Computed values

compound, symmetry, functional, computed lowest direct bandgap [eV]
Sr2CuNi2V3O12, "C2/c, #15", r2SCAN+U, 1.48